Computed values

cubic TiV2 (#227), substitutional Ta impurity at the Ti site, 1 out of 8; SCAN (remark: doubtful: it includes the strain energy of another functional's geometry); ΔE_sub -0.6 eV
monoclinic PbCO2Cl (#12), substitutional Te impurity at the Cl site, 1 out of 8; HSE; ΔE_sub 2.8 eV